Simulation summary

Calculations on an O atom (neighbours Ga at 1.85 Å (which has 4 O), Zn at 2.04 Å (3 O), Zn at 2.05 Å (5 O), In at 2.14 Å (5 O)) in amorphous InGaZnO4 of low density (5.53 g/cm³) (defect-free, quenched sample 3, 1 eV broadening, energy scale calibrated to ZnO's measured peak) with LAK with a full core hole on r²SCAN geometries (remark: not checked against measurements; a learned potential made the glass) yield a peak cross-section of the O K-edge absorption (1st of 2 peaks) of 1.31 Mb and a peak cross-section of the O K-edge absorption (2nd of 2 peaks) of 0.79 Mb.